Task: estimate the r2SCAN result for K₂CaC₂O₆ (R3̄m) (+3% biaxial strain parallel to (0001), zero out-of-plane strain).
Answer: E_strained − E_unstrained 11.00 meV atom⁻¹ and mean biaxial stress (tension positive) 4.215 GPa

Task: estimate the PBEsol result for WS3 (Pm-3m) (+4.5% biaxial strain in the (001) plane, other dimensions held) (remark: without LO-TO splitting).
Answer: top zone-centre optical mode 347 cm-1

Q: What does HSE06 give for a sheet of AuCl?
A: The VBM depth below vacuum is 6.55 eV.

Task: estimate the GW (G₀W₀@PBEsol) result for Hf2GeO6 (Immm).
Answer: calculated bandgap energy 1.91 eV